DFT results

DFT (r2SCAN) predicts that a Si dangling bond (backed by two C and one O) near the interface of SiO2 on 3C-SiC(001) (0.8 Å into the 3C-SiC from interface 1, total charge +1, reaction: Si-H + H on an anion → bare Si + H2) (remark: one path at one site in one model; a higher saddle may be missing; the same calculation in HSE06 missed its lab check) has an energy of the transition state relative to the neutral dangling bond alone, H2 in the gas and a hole at the valence edge of 3C-SiC of -0.21 eV.